With HSE06, we obtain for a Si dangling bond (backed by three N) with P in place of the Si near the interface of SiO2 on Si3N4 (model 2) (2.3 Å into the amorphous Si3N4 from interface 1) (remark: one site in one model; a metastable level; the glass itself may hold the carrier; its depth differs with its charge; this method missed its lab check) a (0/-1) charge transition level above the VBM of amorphous Si3N4 of 3.50 eV.